First-principles data

formula; space group; functional; net moment [μB/atom]
NaCeTiO₄; P4/nmm, No. 129; r2SCAN+U; 0.14
Tl₂SrNpS₄; P2/m, No. 10; r2SCAN+rVV10; 0.00
RbBe₂VF₈; R3̄, No. 148; r2SCAN+U; 0.17
RbNaUBr₆; P3̄1c, No. 163; r2SCAN+U; 0.22